Q: What does r2SCAN meta-GGA give for a neutral O interstitial in Ga7Al3 (space group P-1) (30-atom cell)?
A: The largest shift of a host atom is 0.261 Å.